Relaxed structures from a DFT study of interstitial F at the Σ3 (111)[1-10] symmetric tilt grain boundary in fluorite NiSi2

They can include metastable forms and reference structures, such as a clean host or a free molecule. Learned potentials proposed many of the starting structures, and made any amorphous part.

A periodic cell (FNi70Si140), relaxed in r2SCAN with the first 14 atoms held:
211
Lattice="9.5214 -3.2983 0 7.6171 6.5966 0 0 0 32.7343" pbc="T T T"
Si 1.904 0 1.201
Si 5.713 0 1.201
Si 9.521 0 1.201
Si 3.809 3.298 1.201
Si 7.617 3.298 1.201
Si 11.426 3.298 1.201
Si 15.234 3.298 1.201
Si 1.904 0 31.534
Si 5.713 0 31.534
Si 9.521 0 31.534
Si 3.809 3.298 31.534
Si 7.617 3.298 31.534
Si 11.426 3.298 31.534
Si 15.234 3.298 31.534
Ni 3.807 -1.101 2.078
Ni 7.613 -1.098 2.079
Ni 11.423 -1.095 2.078
Ni 5.713 2.201 2.068
Ni 9.519 2.199 2.071
Ni 13.329 2.201 2.076
Ni 7.62 5.5 2.069
Si 9.518 -2.197 2.649
Si 3.808 1.101 2.639
Si 5.714 4.401 2.643
Si 7.615 1.101 2.65
Si 11.423 1.105 2.653
Si 9.519 4.396 2.651
Si 13.328 4.399 2.659
Si 3.797 -1.109 4.305
Si 7.601 -1.099 4.306
Si 11.413 -1.093 4.306
Si 5.703 2.202 4.296
Si 9.51 2.191 4.299
Si 13.322 2.202 4.305
Si 7.617 5.501 4.297
Ni 9.509 -2.194 5.096
Ni 3.798 1.097 5.077
Ni 7.6 1.103 5.103
Ni 11.416 1.109 5.108
Ni 5.716 4.406 5.084
Ni 9.509 4.38 5.103
Ni 13.317 4.396 5.118
Si 1.895 -0.009 5.798
Si 5.697 0.002 5.822
Si 9.506 0.006 5.817
Si 3.81 3.301 5.794
Si 7.602 3.297 5.835
Si 11.414 3.301 5.846
Si 15.226 3.299 5.825
Si 9.507 -2.201 7.397
Si 3.795 1.095 7.381
Si 7.593 1.102 7.406
Si 11.414 1.116 7.41
Si 5.712 4.409 7.39
Si 9.499 4.371 7.408
Si 13.313 4.399 7.422
Ni 1.895 -0.03 8.12
Ni 3.819 3.304 8.112
Ni 5.688 0.007 8.168
Ni 9.503 0.006 8.158
Ni 7.584 3.289 8.204
Ni 11.417 3.309 8.218
Ni 15.228 3.299 8.18
Si 11.436 -1.113 8.839
Si 7.601 -1.097 8.929
Si 9.503 2.204 8.947
Si 13.328 2.185 8.94
Si 7.612 5.499 8.944
Si 3.786 -1.084 8.981
Si 5.676 2.196 8.977
Si 1.86 0.001 10.469
Si 5.685 -0.013 10.493
Si 13.297 0.009 10.461
Si 9.424 0.055 10.509
Si 15.212 3.31 10.529
Si 7.552 3.297 10.553
Si 11.397 3.319 10.569
Ni 11.279 -1.027 11.024
Ni 7.553 -1.089 11.232
Ni 9.468 2.247 11.248
Ni 13.314 2.208 11.237
Ni 7.567 5.492 11.242
Ni 3.772 -1.055 11.324
Ni 5.645 2.164 11.32
Si 9.475 -2.178 12.018
Si 11.371 1.114 12.023
Si 7.615 1.098 12.065
Si 5.682 4.389 12.054
Si 9.483 4.419 12.056
Si 13.311 4.378 12.059
Si 4.206 0.849 12.452
F 2.737 1.714 12.702
Si 7.687 -1.158 13.652
Si 9.576 2.16 13.68
Si 13.378 2.156 13.674
Si 7.646 5.456 13.669
Si 3.873 -1.155 13.885
Si 5.774 2.138 13.889
Ni 9.573 -2.252 14.291
Ni 7.691 1.046 14.297
Ni 11.482 1.056 14.291
Ni 13.405 4.335 14.291
Ni 5.763 4.353 14.29
Ni 9.56 4.35 14.291
Si 11.49 -1.154 14.506
Ni 3.994 0.97 14.844
Si 9.485 0.006 15.242
Si 11.473 3.225 15.191
Si 15.283 3.248 15.18
Si 7.69 3.274 15.194
Si 1.877 -0.168 15.284
Si 5.963 -0.168 15.281
Si 3.926 3.379 15.285
Si 1.916 -0.061 17.637
Si 5.773 -0.048 17.628
Si 9.547 -0.03 17.625
Si 3.855 3.292 17.638
Si 7.659 3.266 17.599
Si 11.458 3.252 17.594
Si 15.276 3.256 17.585
Ni 3.845 1.059 18.427
Ni 9.555 -2.236 18.476
Ni 7.646 1.067 18.487
Ni 11.461 1.059 18.478
Ni 5.757 4.364 18.488
Ni 9.559 4.35 18.489
Ni 13.364 4.356 18.469
Si 11.462 -1.141 19.045
Si 3.844 -1.141 19.051
Si 7.652 -1.143 19.069
Si 5.744 2.166 19.055
Si 9.556 2.157 19.063
Si 13.368 2.166 19.061
Si 7.651 5.457 19.068
Si 9.552 -2.232 20.707
Si 3.842 1.068 20.677
Si 7.647 1.069 20.715
Si 11.457 1.073 20.706
Si 5.743 4.371 20.714
Si 9.551 4.366 20.715
Si 13.363 4.37 20.702
Ni 3.84 -1.122 21.49
Ni 7.648 -1.129 21.503
Ni 11.462 -1.133 21.486
Ni 5.734 2.167 21.494
Ni 9.551 2.166 21.505
Ni 13.358 2.173 21.5
Ni 7.649 5.469 21.506
Si 1.937 -0.027 22.223
Si 5.742 -0.027 22.224
Si 9.557 -0.032 22.222
Si 3.836 3.271 22.221
Si 7.643 3.267 22.223
Si 11.454 3.275 22.222
Si 15.264 3.27 22.229
Si 3.832 -1.117 23.8
Si 7.64 -1.121 23.807
Si 11.45 -1.123 23.799
Si 5.731 2.176 23.803
Si 9.544 2.176 23.808
Si 13.351 2.179 23.806
Si 7.64 5.477 23.809
Ni 1.926 -0.02 24.568
Ni 5.734 -0.021 24.569
Ni 9.544 -0.024 24.566
Ni 3.827 3.279 24.567
Ni 7.634 3.276 24.565
Ni 11.445 3.282 24.566
Ni 15.254 3.277 24.572
Si 9.54 -2.22 25.334
Si 3.827 1.081 25.334
Si 7.637 1.078 25.332
Si 11.443 1.082 25.332
Si 5.729 4.377 25.334
Si 9.537 4.378 25.332
Si 13.347 4.379 25.335
Si 1.915 -0.013 26.916
Si 5.723 -0.014 26.916
Si 9.532 -0.014 26.915
Si 3.818 3.285 26.915
Si 7.627 3.284 26.915
Si 11.436 3.286 26.915
Si 15.244 3.285 26.918
Ni 9.531 -2.212 27.637
Ni 3.819 1.087 27.636
Ni 7.628 1.086 27.635
Ni 11.435 1.088 27.634
Ni 5.722 4.384 27.637
Ni 9.53 4.385 27.634
Ni 13.339 4.385 27.638
Si 3.816 -1.111 28.433
Si 7.626 -1.111 28.433
Si 11.434 -1.111 28.433
Si 5.722 2.186 28.433
Si 9.53 2.187 28.433
Si 13.338 2.186 28.433
Si 7.625 5.485 28.433
Si 9.523 -2.197 30.087
Si 3.81 1.1 30.086
Si 7.619 1.1 30.085
Si 11.427 1.1 30.085
Si 5.715 4.398 30.087
Si 9.523 4.398 30.085
Si 13.331 4.398 30.087
Ni 3.809 -1.098 30.661
Ni 7.618 -1.099 30.661
Ni 11.427 -1.098 30.66
Ni 5.714 2.199 30.66
Ni 9.522 2.2 30.66
Ni 13.331 2.199 30.661
Ni 7.618 5.498 30.66

A periodic cell (FNi70Si140), relaxed in r2SCAN with the first 14 atoms held:
211
Lattice="9.5214 -3.2983 0 7.6171 6.5966 0 0 0 32.7343" pbc="T T T"
Si 1.904 0 1.201
Si 5.713 0 1.201
Si 9.521 0 1.201
Si 3.809 3.298 1.201
Si 7.617 3.298 1.201
Si 11.426 3.298 1.201
Si 15.234 3.298 1.201
Si 1.904 0 31.534
Si 5.713 0 31.534
Si 9.521 0 31.534
Si 3.809 3.298 31.534
Si 7.617 3.298 31.534
Si 11.426 3.298 31.534
Si 15.234 3.298 31.534
Ni 3.809 -1.097 2.066
Ni 7.617 -1.099 2.068
Ni 11.425 -1.098 2.066
Ni 5.712 2.2 2.068
Ni 9.522 2.202 2.067
Ni 13.33 2.2 2.068
Ni 7.618 5.498 2.067
Si 9.522 -2.198 2.643
Si 3.808 1.102 2.643
Si 7.618 1.102 2.638
Si 11.426 1.101 2.64
Si 5.714 4.4 2.641
Si 9.522 4.4 2.644
Si 13.33 4.4 2.641
Si 3.806 -1.103 4.292
Si 7.616 -1.106 4.293
Si 11.422 -1.106 4.292
Si 5.709 2.193 4.293
Si 9.521 2.195 4.293
Si 13.328 2.193 4.293
Si 7.617 5.491 4.292
Ni 9.52 -2.207 5.088
Ni 3.804 1.095 5.089
Ni 7.615 1.094 5.08
Ni 11.424 1.093 5.087
Ni 5.712 4.393 5.086
Ni 9.522 4.393 5.09
Ni 13.327 4.393 5.086
Si 1.902 -0.006 5.809
Si 5.71 -0.004 5.801
Si 9.518 -0.007 5.8
Si 3.808 3.294 5.806
Si 7.616 3.292 5.802
Si 11.425 3.291 5.806
Si 15.23 3.292 5.805
Si 9.517 -2.213 7.387
Si 3.803 1.092 7.388
Si 7.614 1.089 7.38
Si 11.423 1.088 7.386
Si 5.711 4.388 7.385
Si 9.521 4.388 7.389
Si 13.325 4.389 7.385
Ni 5.71 -0.005 8.142
Ni 9.516 -0.014 8.14
Ni 7.618 3.286 8.144
Ni 15.227 3.289 8.149
Ni 1.902 -0.011 8.159
Ni 3.81 3.292 8.15
Ni 11.426 3.284 8.151
Si 3.813 -1.111 8.905
Si 7.612 -1.108 8.905
Si 11.425 -1.105 8.904
Si 5.714 2.191 8.91
Si 9.521 2.183 8.905
Si 13.329 2.188 8.921
Si 7.611 5.485 8.905
Si 1.903 -0.013 10.496
Si 5.71 -0.008 10.485
Si 9.515 -0.019 10.482
Si 3.81 3.29 10.492
Si 7.616 3.279 10.485
Si 11.427 3.277 10.491
Si 15.223 3.284 10.49
Ni 3.815 -1.12 11.206
Ni 7.6 -1.108 11.205
Ni 11.426 -1.103 11.204
Ni 5.719 2.19 11.213
Ni 9.518 2.166 11.203
Ni 13.328 2.184 11.23
Ni 7.603 5.479 11.205
Si 9.518 4.366 11.95
Si 9.506 -2.204 11.96
Si 3.817 1.091 11.976
Si 7.614 1.083 12.03
Si 11.424 1.096 12.028
Si 5.7 4.377 12.031
Si 13.337 4.376 12.03
Si 3.854 -1.153 13.631
Si 11.423 -1.054 13.628
Si 7.568 5.451 13.626
Si 7.598 -1.107 13.66
Si 5.72 2.183 13.669
Si 9.513 2.154 13.657
Si 13.329 2.18 13.694
Ni 9.51 -2.205 14.174
Ni 3.808 1.081 14.198
Ni 9.519 4.357 14.158
Ni 7.611 1.079 14.269
Ni 11.42 1.095 14.273
Ni 5.703 4.37 14.274
Ni 13.341 4.375 14.274
Si 1.903 -0.013 14.675
Si 5.698 -0.008 15.158
Si 9.513 -0.031 15.156
Si 3.803 3.264 15.157
Si 7.635 3.283 15.152
Si 11.405 3.292 15.154
Si 15.254 3.292 15.154
F 1.732 -0.249 16.369
Si 5.7 -0.008 17.578
Si 9.514 -0.031 17.58
Si 3.805 3.264 17.578
Si 7.636 3.283 17.585
Si 11.406 3.293 17.582
Si 15.255 3.293 17.581
Si 1.904 -0.012 18.062
Ni 3.81 1.082 18.538
Ni 7.612 1.079 18.468
Ni 11.422 1.095 18.462
Ni 5.705 4.371 18.461
Ni 13.343 4.376 18.462
Ni 9.512 -2.203 18.563
Ni 9.521 4.358 18.579
Si 13.331 2.181 19.04
Si 3.857 -1.152 19.104
Si 7.6 -1.106 19.077
Si 11.425 -1.053 19.107
Si 5.722 2.185 19.067
Si 9.515 2.154 19.079
Si 7.57 5.452 19.109
Si 7.616 1.085 20.706
Si 11.426 1.098 20.706
Si 5.702 4.378 20.704
Si 13.34 4.378 20.706
Si 9.509 -2.202 20.776
Si 3.82 1.092 20.759
Si 9.52 4.367 20.787
Ni 3.818 -1.118 21.529
Ni 7.603 -1.106 21.531
Ni 11.429 -1.1 21.532
Ni 5.721 2.192 21.523
Ni 9.521 2.168 21.533
Ni 13.33 2.185 21.504
Ni 7.606 5.48 21.53
Si 1.906 -0.011 22.238
Si 3.813 3.292 22.243
Si 11.43 3.279 22.244
Si 15.226 3.286 22.245
Si 5.712 -0.007 22.25
Si 9.518 -0.017 22.253
Si 7.619 3.281 22.25
Si 3.814 -1.111 23.83
Si 7.613 -1.107 23.831
Si 11.426 -1.104 23.831
Si 5.715 2.191 23.826
Si 9.521 2.183 23.831
Si 13.33 2.188 23.814
Si 7.611 5.485 23.831
Ni 1.903 -0.01 24.576
Ni 5.711 -0.005 24.594
Ni 9.517 -0.014 24.596
Ni 3.81 3.292 24.585
Ni 7.618 3.286 24.592
Ni 11.426 3.285 24.584
Ni 15.227 3.289 24.586
Si 9.518 -2.212 25.348
Si 3.804 1.092 25.347
Si 11.423 1.088 25.349
Si 9.521 4.388 25.346
Si 7.614 1.089 25.355
Si 5.712 4.389 25.351
Si 13.325 4.389 25.35
Si 1.901 -0.007 26.926
Si 5.709 -0.006 26.935
Si 9.517 -0.008 26.936
Si 3.806 3.293 26.93
Si 7.614 3.291 26.934
Si 11.423 3.29 26.929
Si 15.229 3.291 26.931
Ni 9.518 -2.208 27.647
Ni 3.803 1.094 27.646
Ni 11.423 1.092 27.649
Ni 9.52 4.392 27.646
Ni 13.325 4.392 27.65
Ni 7.614 1.093 27.655
Ni 5.711 4.392 27.651
Si 3.805 -1.104 28.443
Si 7.614 -1.107 28.443
Si 11.421 -1.106 28.443
Si 5.708 2.192 28.443
Si 9.519 2.194 28.442
Si 13.326 2.192 28.442
Si 7.616 5.49 28.444
Si 9.522 -2.198 30.093
Si 3.808 1.101 30.093
Si 7.617 1.101 30.098
Si 11.425 1.101 30.095
Si 5.713 4.399 30.095
Si 9.522 4.4 30.092
Si 13.33 4.399 30.095
Ni 3.809 -1.097 30.668
Ni 7.617 -1.099 30.667
Ni 11.425 -1.098 30.668
Ni 5.711 2.2 30.667
Ni 9.522 2.201 30.667
Ni 13.33 2.2 30.667
Ni 7.617 5.498 30.668

A periodic cell (FNi70Si140), relaxed in r2SCAN with the first 14 atoms held:
211
Lattice="9.5214 -3.2983 0 7.6171 6.5966 0 0 0 32.7343" pbc="T T T"
Si 1.904 0 1.201
Si 5.713 0 1.201
Si 9.521 0 1.201
Si 3.809 3.298 1.201
Si 7.617 3.298 1.201
Si 11.426 3.298 1.201
Si 15.234 3.298 1.201
Si 1.904 0 31.534
Si 5.713 0 31.534
Si 9.521 0 31.534
Si 3.809 3.298 31.534
Si 7.617 3.298 31.534
Si 11.426 3.298 31.534
Si 15.234 3.298 31.534
Ni 3.807 -1.098 2.073
Ni 7.615 -1.099 2.073
Ni 11.424 -1.099 2.072
Ni 5.711 2.2 2.073
Ni 9.519 2.199 2.072
Ni 13.328 2.2 2.072
Ni 7.615 5.498 2.071
Si 9.518 -2.199 2.646
Si 3.806 1.1 2.648
Si 7.614 1.1 2.647
Si 11.422 1.1 2.646
Si 5.71 4.399 2.647
Si 9.519 4.398 2.644
Si 13.327 4.399 2.648
Si 3.788 -1.114 4.3
Si 7.595 -1.113 4.3
Si 11.404 -1.116 4.3
Si 5.69 2.185 4.3
Si 9.499 2.184 4.299
Si 13.306 2.185 4.299
Si 7.595 5.483 4.298
Ni 9.498 -2.215 5.095
Ni 3.786 1.083 5.098
Ni 7.592 1.085 5.096
Ni 11.401 1.082 5.092
Ni 5.688 4.385 5.093
Ni 9.498 4.382 5.092
Ni 13.308 4.382 5.097
Si 1.879 -0.018 5.815
Si 5.688 -0.017 5.817
Si 9.494 -0.017 5.814
Si 13.305 -0.016 5.816
Si 7.591 3.284 5.812
Si 11.4 3.28 5.811
Si 15.21 3.283 5.819
Si 9.483 -2.227 7.397
Si 3.77 1.071 7.4
Si 7.576 1.075 7.397
Si 11.385 1.07 7.394
Si 5.672 4.375 7.396
Si 9.482 4.369 7.394
Si 13.292 4.371 7.399
Ni 1.864 -0.032 8.162
Ni 5.674 -0.028 8.165
Ni 9.478 -0.028 8.158
Ni 13.29 -0.027 8.16
Ni 7.574 3.277 8.156
Ni 11.386 3.265 8.154
Ni 15.197 3.274 8.168
Si 3.77 -1.135 8.921
Si 7.577 -1.126 8.934
Si 11.384 -1.129 8.917
Si 5.674 2.172 8.925
Si 9.476 2.172 8.916
Si 13.291 2.172 8.925
Si 7.576 5.469 8.932
Si 1.852 -0.049 10.505
Si 5.663 -0.041 10.509
Si 9.461 -0.037 10.501
Si 13.28 -0.036 10.502
Si 7.559 3.266 10.502
Si 11.372 3.254 10.498
Si 15.183 3.264 10.513
Ni 3.759 -1.157 11.222
Ni 7.562 -1.134 11.245
Ni 11.368 -1.141 11.215
Ni 5.66 2.162 11.229
Ni 9.454 2.166 11.213
Ni 13.28 2.162 11.231
Ni 7.562 5.459 11.242
Si 9.457 -2.242 12.035
Si 3.756 1.044 11.982
Si 7.562 1.065 12.043
Si 11.358 1.068 11.98
Si 5.66 4.359 12.029
Si 9.466 4.355 12.037
Si 13.281 4.358 12.046
Si 11.318 -1.174 13.611
Si 3.747 -1.189 13.672
Si 7.554 -1.147 13.701
Si 5.652 2.132 13.671
Si 9.421 2.164 13.663
Si 13.259 2.162 13.673
Si 7.544 5.443 13.703
Ni 3.736 0.998 14.198
Ni 11.314 1.071 14.195
Ni 9.454 -2.251 14.275
Ni 7.547 1.054 14.281
Ni 5.634 4.336 14.255
Ni 9.451 4.348 14.273
Ni 13.278 4.345 14.285
Si 13.133 -0.125 14.889
Si 1.849 -0.049 15.15
Si 11.357 3.249 15.147
Si 5.646 -0.051 15.15
Si 9.46 -0.036 15.151
Si 7.566 3.254 15.178
Si 15.185 3.258 15.178
F 4.928 3.932 16.923
Si 12.982 -0.211 17.236
Si 9.609 0.032 17.562
Si 1.987 0.051 17.561
Si 5.77 0.051 17.566
Si 7.778 3.325 17.604
Si 11.518 3.309 17.562
Si 15.344 3.406 17.607
Ni 11.545 1.103 18.435
Ni 3.877 1.19 18.441
Ni 9.616 -2.138 18.479
Ni 7.698 1.13 18.455
Ni 9.644 4.431 18.457
Ni 13.398 4.439 18.454
Ni 5.893 4.493 18.519
Si 7.691 -1.057 19.038
Si 3.896 -1.033 19.027
Si 9.629 2.217 19.027
Si 7.761 5.56 19.04
Si 5.805 2.226 19.132
Si 13.406 2.253 19.128
Si 11.478 -1.075 19.165
Si 9.574 -2.174 20.71
Si 3.862 1.128 20.692
Si 7.659 1.123 20.689
Si 11.484 1.114 20.688
Si 5.746 4.409 20.713
Si 9.58 4.418 20.686
Si 13.375 4.41 20.686
Ni 3.861 -1.077 21.485
Ni 7.659 -1.079 21.484
Ni 11.477 -1.083 21.54
Ni 5.761 2.214 21.532
Ni 9.57 2.216 21.477
Ni 13.37 2.219 21.53
Ni 7.66 5.511 21.482
Si 1.953 0.01 22.224
Si 5.761 0.014 22.232
Si 9.566 0.023 22.223
Si 3.856 3.316 22.249
Si 7.673 3.316 22.223
Si 11.466 3.325 22.225
Si 15.282 3.322 22.224
Si 3.849 -1.086 23.799
Si 7.653 -1.084 23.799
Si 11.465 -1.084 23.826
Si 5.751 2.212 23.821
Si 9.559 2.214 23.794
Si 13.369 2.213 23.819
Si 7.657 5.509 23.796
Ni 1.941 0.008 24.568
Ni 5.748 0.009 24.577
Ni 9.552 0.017 24.568
Ni 3.846 3.313 24.59
Ni 7.659 3.312 24.57
Ni 11.457 3.314 24.569
Ni 15.276 3.314 24.569
Si 9.557 -2.184 25.332
Si 3.841 1.109 25.337
Si 7.648 1.113 25.336
Si 11.455 1.114 25.334
Si 5.752 4.412 25.334
Si 9.555 4.41 25.339
Si 13.364 4.407 25.334
Si 1.924 0.005 26.918
Si 5.734 0.006 26.92
Si 9.54 0.009 26.916
Si 3.829 3.306 26.927
Si 7.641 3.305 26.918
Si 11.444 3.308 26.918
Si 15.256 3.307 26.917
Ni 9.542 -2.19 27.635
Ni 3.827 1.104 27.639
Ni 7.636 1.106 27.639
Ni 11.443 1.109 27.636
Ni 5.736 4.406 27.637
Ni 9.541 4.405 27.643
Ni 13.35 4.403 27.637
Si 3.827 -1.095 28.436
Si 7.634 -1.094 28.433
Si 11.443 -1.092 28.433
Si 5.73 2.205 28.433
Si 9.538 2.204 28.436
Si 13.349 2.203 28.432
Si 7.635 5.505 28.434
Si 9.525 -2.195 30.086
Si 3.812 1.103 30.089
Si 7.621 1.104 30.087
Si 11.429 1.103 30.088
Si 5.717 4.402 30.088
Si 9.525 4.401 30.089
Si 13.334 4.402 30.086
Ni 3.811 -1.097 30.663
Ni 7.619 -1.097 30.66
Ni 11.427 -1.097 30.66
Ni 5.715 2.202 30.659
Ni 9.523 2.202 30.663
Ni 13.332 2.202 30.658
Ni 7.62 5.501 30.661

A slab (FNi70Si140), relaxed in r2SCAN with the first 14 atoms held:
211
Lattice="9.5214 -3.2983 0 7.6171 6.5966 0 0 0 43.03" pbc="T T F"
Si 1.901 0.006 20.323
Si 5.709 0.006 20.323
Si 9.518 0.006 20.323
Si 13.326 0.006 20.323
Si 7.613 3.304 20.323
Si 11.422 3.304 20.323
Si 15.231 3.304 20.323
Si 1.901 0.006 22.709
Si 5.709 0.006 22.709
Si 9.518 0.006 22.709
Si 13.326 0.006 22.709
Si 7.613 3.304 22.709
Si 11.422 3.304 22.709
Si 15.231 3.304 22.709
Si 1.92 0.02 6.493
Si 5.728 0.02 6.493
Si 9.537 0.02 6.493
Si 13.345 0.02 6.493
Si 7.633 3.318 6.493
Si 11.441 3.318 6.493
Si 15.25 3.318 6.493
Ni 9.535 -2.177 7.2
Ni 3.823 1.121 7.2
Ni 7.631 1.121 7.2
Ni 11.44 1.121 7.2
Ni 5.727 4.419 7.2
Ni 9.535 4.419 7.2
Ni 13.344 4.419 7.2
Si 3.823 -1.078 7.892
Si 7.631 -1.077 7.891
Si 11.44 -1.077 7.892
Si 5.727 2.221 7.892
Si 9.536 2.221 7.892
Si 13.344 2.221 7.892
Si 7.631 5.519 7.892
Si 9.533 -2.182 9.481
Si 3.821 1.116 9.481
Si 7.629 1.116 9.481
Si 11.438 1.116 9.481
Si 5.725 4.414 9.481
Si 9.533 4.414 9.481
Si 13.342 4.414 9.481
Ni 3.82 -1.083 10.263
Ni 7.629 -1.083 10.263
Ni 11.437 -1.083 10.263
Ni 5.725 2.215 10.263
Ni 9.533 2.215 10.263
Ni 13.342 2.215 10.263
Ni 7.629 5.513 10.263
Si 1.915 0.016 11.033
Si 5.724 0.016 11.033
Si 9.532 0.016 11.033
Si 13.341 0.016 11.033
Si 7.628 3.314 11.033
Si 11.436 3.314 11.033
Si 15.245 3.314 11.033
Si 3.814 -1.086 12.586
Si 7.623 -1.086 12.586
Si 11.431 -1.086 12.586
Si 5.718 2.212 12.586
Si 9.527 2.212 12.586
Si 13.335 2.212 12.586
Si 7.623 5.511 12.586
Ni 1.91 0.014 13.364
Ni 5.718 0.014 13.364
Ni 9.527 0.014 13.364
Ni 13.335 0.014 13.364
Ni 7.623 3.313 13.364
Ni 11.431 3.313 13.364
Ni 15.24 3.313 13.364
Si 9.526 -2.185 14.134
Si 3.813 1.113 14.134
Si 7.622 1.113 14.134
Si 11.43 1.114 14.134
Si 5.717 4.412 14.134
Si 9.526 4.412 14.134
Si 13.335 4.412 14.134
Si 1.903 0.009 15.708
Si 5.711 0.009 15.709
Si 9.52 0.009 15.708
Si 13.329 0.009 15.709
Si 7.616 3.308 15.709
Si 11.424 3.308 15.709
Si 15.233 3.308 15.708
Ni 9.519 -2.19 16.437
Ni 3.806 1.109 16.437
Ni 7.615 1.109 16.437
Ni 11.423 1.109 16.437
Ni 5.711 4.407 16.437
Ni 9.519 4.407 16.437
Ni 13.328 4.407 16.437
Si 3.807 -1.089 17.226
Si 7.615 -1.089 17.226
Si 11.424 -1.089 17.226
Si 5.711 2.209 17.226
Si 9.52 2.209 17.226
Si 13.328 2.209 17.226
Si 7.615 5.507 17.226
Si 9.518 -2.195 18.885
Si 3.805 1.103 18.885
Si 7.614 1.103 18.885
Si 11.423 1.103 18.885
Si 5.71 4.401 18.885
Si 9.518 4.401 18.886
Si 13.327 4.401 18.886
Ni 3.806 -1.095 19.451
Ni 7.614 -1.095 19.451
Ni 11.423 -1.095 19.451
Ni 5.71 2.203 19.451
Ni 9.518 2.203 19.451
Ni 13.327 2.203 19.451
Ni 7.614 5.501 19.452
Ni 3.806 -1.096 23.584
Ni 7.614 -1.096 23.584
Ni 11.422 -1.096 23.584
Ni 5.709 2.202 23.584
Ni 9.519 2.203 23.584
Ni 13.327 2.202 23.583
Ni 7.614 5.5 23.584
Si 9.518 -2.196 24.15
Si 3.805 1.102 24.15
Si 7.614 1.102 24.148
Si 11.423 1.102 24.149
Si 5.71 4.401 24.149
Si 9.518 4.401 24.15
Si 13.326 4.401 24.149
Si 3.804 -1.092 25.809
Si 7.613 -1.093 25.81
Si 11.421 -1.092 25.809
Si 5.708 2.206 25.81
Si 9.518 2.207 25.81
Si 13.326 2.206 25.809
Si 7.613 5.504 25.809
Ni 9.517 -2.193 26.602
Ni 3.803 1.106 26.602
Ni 7.613 1.106 26.598
Ni 11.422 1.106 26.601
Ni 5.708 4.405 26.601
Ni 9.517 4.405 26.602
Ni 13.325 4.404 26.601
Si 1.901 0.006 27.331
Si 5.709 0.006 27.326
Si 9.518 0.006 27.327
Si 13.326 0.006 27.329
Si 7.613 3.304 27.327
Si 11.422 3.305 27.329
Si 15.23 3.305 27.329
Si 9.522 -2.191 28.905
Si 3.809 1.108 28.905
Si 7.618 1.108 28.901
Si 11.427 1.107 28.904
Si 5.714 4.407 28.904
Si 9.523 4.407 28.904
Si 13.329 4.406 28.904
Ni 1.905 0.008 29.68
Ni 5.714 0.008 29.67
Ni 9.523 0.008 29.671
Ni 13.333 0.008 29.674
Ni 7.619 3.306 29.67
Ni 11.426 3.305 29.674
Ni 15.234 3.308 29.674
Si 3.812 -1.094 30.45
Si 7.619 -1.091 30.451
Si 11.427 -1.09 30.451
Si 5.716 2.205 30.451
Si 9.521 2.205 30.451
Si 13.331 2.206 30.454
Si 7.616 5.503 30.451
Si 1.911 0.009 32.011
Si 5.718 0.009 32.004
Si 9.528 0.008 32.004
Si 13.338 0.01 32.008
Si 7.625 3.309 32.004
Si 11.432 3.306 32.008
Si 15.239 3.309 32.008
Ni 3.819 -1.092 32.77
Ni 7.624 -1.086 32.77
Ni 11.434 -1.086 32.77
Ni 5.724 2.208 32.769
Ni 9.527 2.206 32.769
Ni 13.337 2.209 32.773
Ni 7.621 5.505 32.77
Si 9.531 -2.19 33.55
Si 3.815 1.108 33.549
Si 9.529 4.41 33.55
Si 7.625 1.109 33.564
Si 11.433 1.109 33.562
Si 5.72 4.407 33.562
Si 13.337 4.407 33.562
Si 7.621 -1.084 35.144
Si 5.727 2.215 35.143
Si 9.531 2.206 35.144
Si 3.818 -1.087 35.163
Si 11.435 -1.086 35.163
Si 13.339 2.212 35.152
Si 7.626 5.51 35.164
Ni 9.527 -2.184 35.812
Ni 3.821 1.113 35.81
Ni 7.626 1.112 35.849
Ni 11.435 1.114 35.844
Ni 5.719 4.409 35.843
Ni 9.53 4.406 35.811
Ni 13.341 4.408 35.844
Si 1.914 0.011 36.612
Si 5.711 0.016 36.55
Si 9.532 -0.002 36.551
Si 3.816 3.296 36.552
Si 7.637 3.317 36.55
Si 11.425 3.317 36.552
Si 15.255 3.314 36.552
F 1.918 0.01 38.216
